{"compound": "CsSbClF3", "space_group": "I-42m, tetragonal", "method": "r²SCAN", "magnitude of C_Q(Cl) [MHz]": 18.0, "maximum chlorine nuclear quadrupole resonance (NQR) frequency [MHz]": 8.99}
{"compound": "Ni6OF11", "space_group": "P1, triclinic", "method": "r2SCAN+U", "m_h* (∥ a) [m_0]": 4.5, "hole effective mass at 2° from the c axis [m_0]": 32}
{"compound": "Cs3SrPu2Cl9", "space_group": "P-3m1, trigonal", "method": "r2SCAN+U", "mean Bader effective charge Q_B of Cs [e]": 0.90, "mean Bader effective charge Q_B of Sr [e]": 1.61, "mean Bader effective charge Q_B of Pu [e]": 1.57, "mean Bader effective charge Q_B of Cl [e]": -0.83}
{"compound": "C6H4N4S", "space_group": "Pbcn, orthorhombic", "method": "r2SCAN+rVV10", "H–N nearest-neighbor distance [Å]": 1.01, "C–N nearest-neighbor distance [Å]": 1.16, "shortest C–C bond length [Å]": 1.39, "C–S nearest-neighbor distance [Å]": 1.75}